Se on O's site in alpha-quartz SiO2 (space group P3221) was studied in r²SCAN, where its distance from the Se atom to its nearest neighbour, Si (charge -2) equals 2.17 Å and its displacement of the Se atom from the lattice site (charge -2) equals 0.73 Å.